Calculated properties

Within MACE-MPA-0 (machine-learned potential), GaScAs2O8 (P-4) is found to have a polycrystalline shear modulus in the Voigt-Reuss-Hill approximation of 12.16 GPa, a VRH Young's modulus of 30.41 GPa, an elastic modulus C11 of 42.21 GPa, an elastic modulus C12 of -3.02 GPa, an elastic modulus C13 of 17.39 GPa and an elastic modulus C33 of 42.77 GPa.
Within PET-OMat-S (machine-learned potential), wurtzite CdTe (wurtzite-type initial configuration) is found to have a polycrystalline shear modulus in the Voigt-Reuss-Hill approximation of 12.69 GPa, a VRH Young's modulus of 33.65 GPa, an elastic modulus C11 of 50.39 GPa, an elastic modulus C12 of 26.45 GPa, an elastic modulus C13 of 19.64 GPa and an elastic modulus C33 of 57.97 GPa. When CdTe (F-43m) is measured, the shear modulus is 14.2 GPa and the Young's modulus is 36.5 GPa.